crystal; space group; case; functional; remark; vacuum work function [eV]
AgCuAl₃(112̄0) slab; P3m1, No. 156; slab thickness = 8.4 Å; GGA-PBEsol; -; 4.47
CoCu₃(110) slab; P4/mmm, No. 123; slab thickness = 7.0 Å; GGA-PBEsol; -; 4.65
CoV₂Se₄(010) slab; C2/m, No. 12; slab thickness = 8.3 Å; DFT-LDA; -; 5.04
FeCoO₄; P2/m, No. 10; 2D form, 1 monolayer; PBE+D3(BJ); -; 7.47
WMo(010) slab; Cmmm, No. 65; slab thickness = 9.0 Å; GGA-PBE; -; 4.74
MnFeTe₂; P4̄m2, No. 115; 2D form, 4 ML; rev-vdW-DF2; -; 4.57
TaNbC₂(112̄0) slab; P6̄m2, No. 187; slab thickness = 4.5 Å; GGA-PBEsol; -; 3.98
Hf₂Au(001) slab; I4/mmm, No. 139; slab thickness = 5.8 Å; GGA-PBEsol; -; 4.00
TiSe; Pnma; (100) surface, 6.4 Å film; GGA-PBEsol; -; 4.70
Nb₂CN(112̄0) slab; P3m1, No. 156; slab thickness = 6.5 Å; GGA-PBE; -; 3.78
TiCu; -; (001) slab, t ≈ 12 Å, outermost Ti atoms replaced with W; GGA-PBEsol; -; 4.58
Ti₂GaSi; -; (010) slab, slab thickness of about 10 Å, surface indexed in the ordered cell; GGA-PBE; doubtful: a missing or small moment may come from starting with too little spin, or none; 4.23
NbV; -; (100) slab, ~8 Å thick; DFT-LDA; doubtful; 3.88
ZrSiC2; P3m1; (11-20) surface, 4.9 Å film; GGA-PBEsol; -; 3.53
AuIn; -; (110) slab, ~8 Å thick; GGA-PBEsol; -; 4.48
rock-salt lead(II) selenide(110) slab; Fm3̄m, No. 225; slab thickness = 6.6 Å; revTPSS; -; 4.39